Rb3(AsF6)Cl2 in C2/m was studied in r2SCAN meta-GGA, where its electrons per atom (filled shells, Cl 3p) equals 5.8, its band centre from the valence band top (filled shells, Cl 3p) equals -0.41 eV, its electrons per atom (filled shells, F 2p) equals 5.6 and its band centre from the valence band top (filled shells, F 2p) equals -4.33 eV.
Within r2SCAN+U, NH4MnF3 in Pnma is found to have an electrons per atom (filled shells, F 2p) of 5.7 and a band centre from the valence band top (filled shells, F 2p) of -3.94 eV.
Pr4(SeO3)2(SeO4)F6 in C2/c was studied in r2SCAN meta-GGA, where its electrons per atom (filled shells, Pr 5d) equals 1.0, its band centre from the valence band top (filled shells, Pr 5d) equals -3.42 eV, its electrons per atom (filled shells, Se 4p) equals 1.9, its band centre from the valence band top (filled shells, Se 4p) equals -4.63 eV, its electrons per atom (filled shells, O 2p) equals 4.8 and its band centre from the valence band top (filled shells, O 2p) equals -2.22 eV.
Within r2SCAN meta-GGA, RbNaAs2O6 in C2/c is found to have an electrons per atom (filled shells, O 2p) of 5.0 and a band centre from the valence band top (filled shells, O 2p) of -2.10 eV.
Sc7In3N2 in Cmmm was studied in r2SCAN meta-GGA, where its electrons per atom (filled shells, Sc 3d) equals 1.7, its band centre from the Fermi level (filled shells, Sc 3d) equals -2.12 eV, its electrons per atom (filled shells, In 5s) equals 1.2, its band centre from the Fermi level (filled shells, In 5s) equals -6.11 eV, its electrons per atom (filled shells, In 5p) equals 2.7 and its band centre from the Fermi level (filled shells, In 5p) equals -2.13 eV.
Within r2SCAN meta-GGA, Rh6Zn5Sb in Immm is found to have an electrons per atom (filled shells, Sb 5p) of 3.3 and a band centre from the Fermi level (filled shells, Sb 5p) of -5.19 eV.
TlCuNpBr6 in P-31c was studied in r2SCAN+U+rVV10, where its electrons per atom (filled shells, Tl 6s) equals 2.0, its band centre from the valence band top (filled shells, Tl 6s) equals -4.08 eV, its electrons per atom (filled shells, Tl 6p) equals 0.8, its electrons per atom (filled shells, Cu 3d) equals 9.9, its band centre from the valence band top (filled shells, Cu 3d) equals -1.38 eV and its electrons per atom (filled shells, Np 6d) equals 2.1.
Within r2SCAN meta-GGA, BaIn4Ga3 in P4/mmm is found to have an electrons per atom (filled shells, Ga 4s) of 1.1, a band centre from the Fermi level (filled shells, Ga 4s) of -6.68 eV, an electrons per atom (filled shells, Ga 4p) of 2.3 and a band centre from the Fermi level (filled shells, Ga 4p) of -3.35 eV.
AgVICl6 in P1 was studied in r2SCAN+rVV10, where its electrons per atom (filled shells, Ag 4d) equals 9.9, its band centre from the valence band top (filled shells, Ag 4d) equals -2.24 eV, its electrons per atom (filled shells, V 3d) equals 3.5, its band centre from the valence band top (filled shells, V 3d) equals -3.11 eV, its electrons per atom (filled shells, I 5p) equals 4.7 and its band centre from the valence band top (filled shells, I 5p) equals -2.18 eV.
Within r2SCAN meta-GGA, YCr4Fe8 in I4/mmm is found to have an electrons per atom (filled shells, Y 4d) of 2.3, a band centre from the Fermi level (filled shells, Y 4d) of -2.35 eV, an electrons per atom (filled shells, Cr 3d) of 5.2, a band centre from the Fermi level (filled shells, Cr 3d) of -2.03 eV, an electrons per atom (filled shells, Fe 3d) of 6.7 and a band centre from the Fermi level (filled shells, Fe 3d) of -2.56 eV.
La3Co2Si3 in P21/m was studied in r2SCAN meta-GGA, where its electrons per atom (filled shells, Si 3p) equals 2.9 and its band centre from the Fermi level (filled shells, Si 3p) equals -2.53 eV.
Within r2SCAN meta-GGA, HfZn2Si in P4/mmm is found to have an electrons per atom (filled shells, Hf 5d) of 4.0, a band centre from the Fermi level (filled shells, Hf 5d) of -3.10 eV, an electrons per atom (filled shells, Zn 3d) of 9.9, a band centre from the Fermi level (filled shells, Zn 3d) of -8.01 eV, an electrons per atom (filled shells, Si 3p) of 3.3 and a band centre from the Fermi level (filled shells, Si 3p) of -4.23 eV.
ZrPdPtAl in F-43m was studied in r2SCAN meta-GGA, where its electrons per atom (filled shells, Zr 4d) equals 2.9, its band centre from the Fermi level (filled shells, Zr 4d) equals -3.33 eV, its electrons per atom (filled shells, Pd 4d) equals 9.3, its band centre from the Fermi level (filled shells, Pd 4d) equals -3.70 eV, its electrons per atom (filled shells, Pt 5d) equals 8.9 and its band centre from the Fermi level (filled shells, Pt 5d) equals -4.10 eV.
MoH5C9O3F3 in P1 was studied in r2SCAN+rVV10, where its electrons per atom (filled shells, O 2p) equals 4.4, its band centre from the valence band top (filled shells, O 2p) equals -6.00 eV, its electrons per atom (filled shells, F 2p) equals 5.4 and its band centre from the valence band top (filled shells, F 2p) equals -5.79 eV.
Y2SnTe in P4/mmm was studied in r2SCAN+rVV10, where its electrons per atom (filled shells, Te 5s) equals 1.6, its band centre from the Fermi level (filled shells, Te 5s) equals -12.37 eV, its electrons per atom (filled shells, Te 5p) equals 4.5 and its band centre from the Fermi level (filled shells, Te 5p) equals -4.06 eV.
LiMn3Al2O6(OH)6 in C2/m was studied in r2SCAN+U+rVV10, where its electrons per atom (filled shells, Mn 3d) equals 4.8, its band centre from the valence band top (filled shells, Mn 3d) equals -4.62 eV, its electrons per atom (filled shells, Al 3p) equals 0.7, its band centre from the valence band top (filled shells, Al 3p) equals -5.02 eV, its electrons per atom (filled shells, O 2p) equals 5.0 and its band centre from the valence band top (filled shells, O 2p) equals -3.88 eV.